Q: What does SevenNet-l3i5 (machine-learned potential) give for Ta3WC4 in P2/m?
A: The cell volume per atom is 11.1 Å³ per atom.

Q: What does DFT-PBE give for CaPbZr2O6 in Pmm2 (pressurized to 2.5 GPa)?
A: The computed band-gap energy is 3.27 eV.